Simulation summary

compound & system & functional & remark & eQV_zz/h at the ⁷⁵As nucleus [MHz] \\
\hline
GaAs (gallium arsenide) & (Ga_As–S_As) defect complex, charge 0, spin 1/2, about C1 symmetry, nucleus: As with 4 Ga at 2.45 to 2.51 Å, 3.95 Å from the atom with the most spin & r2SCAN on HSE06 geometries & sensitive to the k-mesh; the sign means little, as η is near 1 & -13.0 \\